First-principles data

Au4 Ga2 Mg2 Sr3 in P-3m1
functional: r2SCAN+SOC
DOS within ~0.4 eV of E_F: 0.487 states/eV per atom

B2 C1 Ca1 Pt2 in I4/mmm, neutral Pt_B defect, 30-atom cell
functional: SOGGA
DOS within ~0.4 eV of E_F: 0.258 states/eV per atom

Co1 Ge4 Pt2 in C2/m, (110) face, 9.5 Å film
functional: DFT-HSE06
work function Φ: 4.62 eV

C1 S2 Se1 Y4 in P2/m, P_Se defect, 25% P
functional: r2SCAN-L
DOS within ~0.4 eV of E_F: 0.281 states/eV per atom

In2 Mn1 S6 Zr2 in C2/m, (010) face, 16.3 Å film
functional: DFT-PBEsol
remark: not the ground state
magnetization M: 0.45 μ_B/atom

Al1 Ga1 In1 N3 in P6_3mc, neutral Vac_N defect (next to 1 Ga and 3 In), 48-atom cell
functional: DFT-PBEsol
calculated maximum bandgap in the neighbourhood of the Fermi energy: 1.030 eV
calculated HOMO-LUMO gap: 0.000 eV

Mo1 S6 Te2 W2 Zr1 in Imm2
functional: rVV10
DOS within ~0.4 eV of E_F: 0.469 states/eV per atom
ΔH_mix relative to W3ZrS6Te2 (Imm2) and Mo3ZrS6Te2 (Imm2): 11.51 meV/atom

Ag2 Al2 Ba1 in P4/nmm
functional: HSEsol
calculated bandgap energy: 0.00 eV

Al1 Mo2 W1 in P4/mmm
functional: DFT-PBEsol
C33: 310.4 GPa
C44: 90.98 GPa
Poisson's ratio (Hill): 0.346
longitudinal sound velocity v_l (polycrystalline): 5.559 km/s
isotropic aggregate V_S: 2.699 km/s
elastic-constant Debye temperature T_D: 364.2 K

ordered In0.25Ga0.75Se, Ge_Ga defect (site 3 of 3) in a sheet, 1 in 12
functional: PET-MAD-S 1.6+D3(BJ) (machine-learned potential)
substitutional energy: 1.36 eV

Ag1 Ba1 Cu1 Sb2 in P4/nmm, (100) face, 9.4 Å film
functional: DFT-HSE06
remark: doubtful: it includes the strain energy of another functional's geometry
surface formation energy: 0.65 J/m^2

Cu1 O6 Po1 Ra2 in Fm-3m, neutral Vac_O defect, 40-atom cell
functional: mBEEF
DOS within ~0.4 eV of E_F: 0.197 states/eV per atom

Cd4ZnSe2S3 in P1
functional: PBEsol+D3(BJ)
hole conductivity effective mass (directional harmonic mean): 0.263 m0

ordered Hf0.5Ti1.5NbN3 in P4/mmm, Zr_Hf defect, 1 in 4
functional: BEEF-vdW
DOS within ~0.4 eV of E_F: 0.437 states/eV per atom

Ba2 Se3 in I4_1md, (110) face, 8.6 Å film
functional: rev-vdW-DF2
remark: doubtful: it includes the strain energy of another functional's geometry
surface formation energy: 0.49 J/m^2

Ga5NPAs3 in Imm2, S substituting for N, 1 in 5
functional: r2SCAN+D3(BJ)
substitutional energy: -2.09 eV

Ga3Al2N4P in Cm, Ge substituting for Ga (next to 4 N), 1 in 9
functional: DFT-r2SCAN
a-axis length: 5.665 Å
b lattice parameter: 3.270 Å
cell length c: 13.71 Å
average distance from the dopant site to its 4 nearest neighbors: 1.924 Å
volume change per atom: 0.592 %

As3 Mo1 P1 Ta3 in Cm
functional: DFT-HSE06
DOS within ~0.2 eV of E_F: 0.314 states/eV per atom

Ag1 F6 Na1 in R-3, Mg_Na defect, 1 in 4
functional: DFT (LDA)
substitutional energy: -4.04 eV

Pt4 Ta3 in I4/mmm, (110) face, 9.5 Å film
functional: DFT-HSE06
calculated bandgap energy: 0.00 eV

Co2 P2 Y1 in P-3m1, Bi_P defect, 1 in 12
functional: BEEF-vdW
DOS within ~0.4 eV of E_F: 0.698 states/eV per atom

Sr2NiO3Cl in P4/nmm
functional: DFT-HSE06
remark: doubtful: it includes the strain energy of another functional's geometry
E_f: -2.18 eV atom⁻¹

Ba2Sr2S3O in I4/mmm
functional: MACE-MPA-0+D3(BJ) (machine-learned potential)
volume per atom: 27.7 A^3/atom

Ag1 Au4 Ga2 La1 in R-3m, (11-20) face, 8.9 Å film
functional: DFT-HSE06
work function Φ: 4.15 eV

Cs2AgAuCl2Br4 in I4/mmm
functional: mBEEF
remark: doubtful: it includes the strain energy of another functional's geometry
E_f: -1.23 eV atom⁻¹

N6 Nb5 Zr1 in P-6m2, neutral Vac_N defect (site 3 of 3), 48-atom cell, from the pure elements
functional: PET-OMAD-S (machine-learned potential)
E_f: 2.39 eV

Mo1 Ni3 in Pmmn
functional: OFR2
remark: doubtful: it includes the strain energy of another functional's geometry
E_f: -0.10 eV atom⁻¹

ordered Sr0.5Ca0.5Cu2O2 in I-4m2
functional: MACE-MPA-0 (machine-learned potential)
volume per atom: 14.4 A^3/atom

AgCl (silver chloride) in R3m, S_Cl defect (site 2 of 4), 1 in 16
functional: N12
remark: doubtful: the moment doesn't fit the electron count, so bands are partly filled on this k-mesh
total spin moment m_s of the cell: 0.778 μB
highest spin moment of any atom: 0.199 μB

Co2 Si1 Zn1 in Fm-3m, (110) face, 7.9 Å film
functional: DFT-r2SCAN
DOS within ~0.2 eV of E_F: 0.680 states/eV per atom

Co3B in I-42m
functional: DFT-r2SCAN
volumetric mass density: 8.476 g/cc
average nearest-neighbor distance ⟨d_NN⟩: 2.094 Å
a-axis length: 8.353 Å
cell length c: 4.214 Å
mean nearest-neighbour (NN) distance of cobalt for a coordination number of 2: 2.103 Å
measured: Co3B (orthorhombic, Pnma): density 8.13 g/cm³

Ga2 La1 Pd1 Si1 in C2
functional: DFT-HSE06
DOS within ~0.4 eV of E_F: 0.211 states/eV per atom